Calculations on Cu(CF3C(O)CC(CF3)O)(hfac) adsorbed on Cu(111) (hfac: hexafluoroacetylacetonate) with rev-vdW-DF2 (remark: this method missed its lab check) yield a formation energy (against Cu(s), H2O(g), CH4(g), HF(g) and H2(g)) of 19.46 eV.

Calculations on missing N atom near the interface of a Si₃N₄ film on Si(001) (0.5 Å into the Si from interface 2, at a site bonded to 3 Si, Fermi level at the VBM of Si, against N2 molecules) with r²SCAN (remark: one site in one model; not checked against measurements) yield a formation energy (charge +1) of 3.74 eV.

With RPBE//rev-vdW-DF2, we obtain for CH₂OH adsorbate on the aluminum-terminated (001) face of θ-CuAl₂ (remark: the same calculation in rev-vdW-DF2 missed its lab check) a formation energy (against CH4(g), H2O(g) and H2(g)) of 1.36 eV.

Calculations on CH₃CH₂CH₂CH adsorbed on Ru/Si-terminated CsCl-type RuSi(110) with r2SCAN+rVV10//rev-vdW-DF2 (remark: the same calculation in rev-vdW-DF2 missed its lab check) yield a formation energy (against CH4(g) and H2(g)) of 3.20 eV.